Formula	Case	Functional	Remark	Result
O-deficient orthorhombic Pca2_1 Hf0.25Zr0.75O2 with uncompensated vacancies on 6.25% of the O sites	stress-free, one quasi-random Zr24Hf8O60 cell, single domain, axis 1 the long one and 3 along the polarization as counted from fluorite	DFT-PBEsol	not checked against measurements	piezoelectric strain coefficient d33 -5.5 pm/V; piezoelectric strain coefficient d31 -0.8 pm/V; piezoelectric strain coefficient d32 -2.6 pm/V; piezoelectric strain coefficient d15 -2.5 pm/V; piezoelectric strain coefficient d24 8.5 pm/V; substrate-clamped piezoelectric response d33,f along c -6.73 pm/V
wz-Al0.67Sc0.33N:Mg,Hf with 4.17% Mg and 4.17% Hf as percentages of all cation sites	stress-free, one quasi-random Al28Sc16Hf2Mg2N48 cell, single domain	DFT-HSE06	the same calculation in r2SCAN+rVV10 missed its lab check	piezoelectric strain coefficient d33 30.0 pm/V; piezoelectric strain coefficient d31 -10.6 pm/V; piezoelectric strain coefficient d15 -2.2 pm/V; substrate-clamped piezoelectric response d33,f along c 14.62 pm/V
polar orthorhombic (Pca21) Hf0.5Zr0.5O2 with Al on 3.12% of the cation sites and Ta on 3.12% of the cation sites	stress-free, one quasi-random Hf15Zr15AlTaO64 cell, single domain, axis 1 the long one and 3 along the polarization as counted from fluorite	DFT-PBEsol	not checked against measurements	piezoelectric strain coefficient d33 -2.2 pm/V; piezoelectric strain coefficient d31 -3.8 pm/V; piezoelectric strain coefficient d32 -2.3 pm/V; piezoelectric strain coefficient d15 -3.8 pm/V; piezoelectric strain coefficient d24 9.1 pm/V; substrate-clamped piezoelectric response d33,f along c -4.05 pm/V
polar orthorhombic (Pca21) Hf0.5Zr0.5O2 with Al on 12.5% of the cation sites, Ti on 6.25% of the cation sites and compensating vacancies on 3.12% of the O sites	stress-free, one quasi-random Hf13Zr13Al4Ti2O62 cell, single domain, axis 1 the long one and 3 along the polarization as counted from fluorite	DFT-HSE06	not checked against measurements; the polar phase is strongly distorted; a more distorted form of the stress-free polar phase is lower; uncertain, as one strain is very soft	piezoelectric strain coefficient d33 -16.3 pm/V; piezoelectric strain coefficient d31 -34.7 pm/V; piezoelectric strain coefficient d32 5.3 pm/V; piezoelectric strain coefficient d15 -34.2 pm/V; piezoelectric strain coefficient d24 2.6 pm/V
Sb-substituted wurtzite GaN (25% cation-site substitution)	stress-free, one quasi-random Ga36Sb12N48 cell, single domain	DFT-r2SCAN	the same calculation in r2SCAN+rVV10 missed its lab check; functionals disagree widely	piezoelectric strain coefficient d33 -2.4 pm/V; substrate-clamped piezoelectric response d33,f along c -1.11 pm/V
wurtzite GaN with Gd on 25% of the cation sites	stress-free, one quasi-random Ga36Gd12N48 cell, single domain	r²SCAN+rVV10	this method missed its lab check	piezoelectric strain coefficient d33 9.7 pm/V; piezoelectric strain coefficient d31 -4.5 pm/V; piezoelectric strain coefficient d15 -5.5 pm/V; substrate-clamped piezoelectric response d33,f along c 5.58 pm/V
polar orthorhombic (Pca21) ZrO2 with Se on 6.25% of the anion sites	stress-free, Zr32O60Se4 cell, single domain, axis 1 the long one and 3 along the polarization as counted from fluorite	DFT-HSE06	not checked against measurements	piezoelectric strain coefficient d33 -6.1 pm/V; piezoelectric strain coefficient d31 -4.8 pm/V; piezoelectric strain coefficient d32 -1.2 pm/V; piezoelectric strain coefficient d15 -3.7 pm/V; piezoelectric strain coefficient d24 5.1 pm/V; substrate-clamped piezoelectric response d33,f along c -7.93 pm/V
wurtzite AlN with Lu on 4.17% of the cation sites	stress-free, one quasi-random Al46Lu2N48 cell, single domain	DFT-r2SCAN	the same calculation in r2SCAN+rVV10 missed its lab check	piezoelectric strain coefficient d33 5.7 pm/V; piezoelectric strain coefficient d31 -2.3 pm/V; piezoelectric strain coefficient d15 -2.6 pm/V; substrate-clamped piezoelectric response d33,f along c 4.28 pm/V
Ga-substituted wurtzite AlN (33.3% cation-site substitution)	stress-free, one quasi-random Al32Ga16N48 cell, single domain	DFT-r2SCAN	the same calculation in r2SCAN+rVV10 missed its lab check	piezoelectric strain coefficient d33 3.7 pm/V; piezoelectric strain coefficient d31 -1.7 pm/V; piezoelectric strain coefficient d15 -2.8 pm/V; substrate-clamped piezoelectric response d33,f along c 2.88 pm/V
Cd-substituted wurtzite ZnS (25% cation-site substitution)	stress-free, one quasi-random Zn36Cd12S48 cell, single domain	DFT (LDA)	not checked against measurements	piezoelectric strain coefficient d33 3.4 pm/V; piezoelectric strain coefficient d31 -2.0 pm/V; piezoelectric strain coefficient d15 -5.3 pm/V; substrate-clamped piezoelectric response d33,f along c 1.92 pm/V
Y/V co-substituted Pca2₁ ZrO2 (Y on 9.38% of cation sites, V on 9.38% of cation sites)	stress-free, one quasi-random Zr26Y3V3O64 cell, single domain, axis 1 the long one and 3 along the polarization as counted from fluorite	DFT (LDA)	not checked against measurements; uncertain, as one strain is very soft; functionals disagree widely	piezoelectric strain coefficient d33 -2.1 pm/V
w-AlN with 12.5% Si and 4.17% compensating vacancies on the cation sublattice	stress-free, one quasi-random Al40Si6N48 cell, single domain	DFT-PBEsol	the same calculation in r2SCAN+rVV10 missed its lab check	piezoelectric strain coefficient d33 6.3 pm/V; piezoelectric strain coefficient d31 -2.5 pm/V; piezoelectric strain coefficient d15 -3.2 pm/V; substrate-clamped piezoelectric response d33,f along c 4.81 pm/V
vacancy-compensated Ca-doped Pca2₁ ZrO2, Ca on 3.12% of cation sites and vacancies on 1.56% of O sites	stress-free, one quasi-random Zr31CaO63 cell, single domain, axis 1 the long one and 3 along the polarization as counted from fluorite	DFT-PBEsol	not checked against measurements	piezoelectric strain coefficient d33 -2.2 pm/V; piezoelectric strain coefficient d31 -1.4 pm/V; piezoelectric strain coefficient d32 -3.5 pm/V; piezoelectric strain coefficient d15 -2.7 pm/V; piezoelectric strain coefficient d24 9.5 pm/V; substrate-clamped piezoelectric response d33,f along c -3.83 pm/V
wurtzite AlN with La on 25% of the cation sites, with the dopants confined to every second basal plane	stress-free, Al36La12N48 cell, single domain	DFT-HSE06	the same calculation in r2SCAN+rVV10 missed its lab check	piezoelectric strain coefficient d33 4.1 pm/V; piezoelectric strain coefficient d31 -2.2 pm/V; piezoelectric strain coefficient d15 -18.3 pm/V; substrate-clamped piezoelectric response d33,f along c 2.55 pm/V
wz-AlN:Ga,Y with 16.7% Ga and 16.7% Y as percentages of all cation sites	stress-free, one quasi-random Al32Ga8Y8N48 cell, single domain	DFT-HSE06	the same calculation in r2SCAN+rVV10 missed its lab check	piezoelectric strain coefficient d33 8.8 pm/V; piezoelectric strain coefficient d31 -3.7 pm/V; piezoelectric strain coefficient d15 -4.1 pm/V; substrate-clamped piezoelectric response d33,f along c 5.83 pm/V
Y-substituted wurtzite Al0.83Sc0.17N (8.33% cation-site substitution)	stress-free, one quasi-random Al36Sc8Y4N48 cell, single domain	DFT (LDA)	the same calculation in r2SCAN+rVV10 missed its lab check	piezoelectric strain coefficient d33 18.0 pm/V; piezoelectric strain coefficient d31 -6.9 pm/V; piezoelectric strain coefficient d15 -3.6 pm/V; substrate-clamped piezoelectric response d33,f along c 10.23 pm/V
vacancy-compensated Dy-doped Pca2₁ Hf0.5Zr0.5O2, Dy on 18.8% of cation sites and vacancies on 4.69% of O sites	stress-free, one quasi-random Hf13Zr13Dy6O61 cell, single domain, axis 1 the long one and 3 along the polarization as counted from fluorite	r²SCAN+rVV10	not checked against measurements; the polar phase is strongly distorted; a more distorted form of the stress-free polar phase is lower; uncertain, as one strain is very soft; functionals disagree widely	piezoelectric strain coefficient d33 -0.6 pm/V
polar o-HfO2 co-doped with cation-site Sc (6.25%) and anion-site F (3.12%)	stress-free, one quasi-random Hf30Sc2O62F2 cell, single domain, axis 1 the long one and 3 along the polarization as counted from fluorite	DFT-PBEsol	not checked against measurements	piezoelectric strain coefficient d33 -1.8 pm/V; piezoelectric strain coefficient d31 -2.7 pm/V; piezoelectric strain coefficient d32 -1.9 pm/V; piezoelectric strain coefficient d15 -2.8 pm/V; piezoelectric strain coefficient d24 6.9 pm/V; substrate-clamped piezoelectric response d33,f along c -3.23 pm/V
Gd-substituted wurtzite Ga0.75Sc0.25N (2.08% cation-site substitution)	stress-free, one quasi-random Ga35Sc12GdN48 cell, single domain	DFT-HSE06	the same calculation in r2SCAN+rVV10 missed its lab check	piezoelectric strain coefficient d33 8.9 pm/V; piezoelectric strain coefficient d31 -3.6 pm/V; piezoelectric strain coefficient d15 -3.3 pm/V; substrate-clamped piezoelectric response d33,f along c 5.76 pm/V
polar orthorhombic (Pca21) ZrO2 with Sn on 6.25% of the cation sites and uncompensated vacancies on 1.56% of the O sites	stress-free, one quasi-random Zr30Sn2O63 cell, single domain, axis 1 the long one and 3 along the polarization as counted from fluorite	DFT (LDA)	not checked against measurements	piezoelectric strain coefficient d33 -3.2 pm/V; piezoelectric strain coefficient d31 -1.5 pm/V; piezoelectric strain coefficient d32 -3.5 pm/V; piezoelectric strain coefficient d15 -2.8 pm/V; piezoelectric strain coefficient d24 8.9 pm/V; substrate-clamped piezoelectric response d33,f along c -4.92 pm/V
Ca-substituted polar orthorhombic ZrO2 with Ca on 3.12% of cation sites, having compensating vacancies on 1.56% and uncompensated vacancies on 1.56% of its O sites	stress-free, one quasi-random Zr31CaO62 cell, single domain, axis 1 the long one and 3 along the polarization as counted from fluorite	DFT-r2SCAN	not checked against measurements	piezoelectric strain coefficient d33 -2.1 pm/V; piezoelectric strain coefficient d31 -2.1 pm/V; piezoelectric strain coefficient d32 -3.1 pm/V; piezoelectric strain coefficient d15 -2.6 pm/V; piezoelectric strain coefficient d24 9.2 pm/V; substrate-clamped piezoelectric response d33,f along c -3.78 pm/V
vacancy-compensated Cr-doped Pca2₁ Hf0.5Zr0.5O2, Cr on 12.5% of cation sites and vacancies on 3.12% of O sites	stress-free, one quasi-random Hf14Zr14Cr4O62 cell, single domain, axis 1 the long one and 3 along the polarization as counted from fluorite	DFT-PBEsol	not checked against measurements	piezoelectric strain coefficient d33 -4.7 pm/V; piezoelectric strain coefficient d31 -2.0 pm/V; piezoelectric strain coefficient d32 -1.5 pm/V; piezoelectric strain coefficient d15 -2.3 pm/V; piezoelectric strain coefficient d24 6.6 pm/V; substrate-clamped piezoelectric response d33,f along c -5.72 pm/V
wurtzite Al0.75Sc0.25N with Ca on 8.33% of the cation sites and Ti on 8.33% of the cation sites	stress-free, one quasi-random Al28Sc12Ti4Ca4N48 cell, single domain	DFT-HSE06	the same calculation in r2SCAN+rVV10 missed its lab check	piezoelectric strain coefficient d33 21.3 pm/V; piezoelectric strain coefficient d31 -7.7 pm/V; piezoelectric strain coefficient d15 -2.6 pm/V; substrate-clamped piezoelectric response d33,f along c 11.67 pm/V
Cd-substituted wurtzite ZnO (33.3% cation-site substitution)	stress-free, one quasi-random Zn32Cd16O48 cell, single domain	r²SCAN+rVV10	this method missed its lab check	piezoelectric strain coefficient d33 21.4 pm/V; piezoelectric strain coefficient d31 -10.2 pm/V; piezoelectric strain coefficient d15 -20.1 pm/V; substrate-clamped piezoelectric response d33,f along c 8.48 pm/V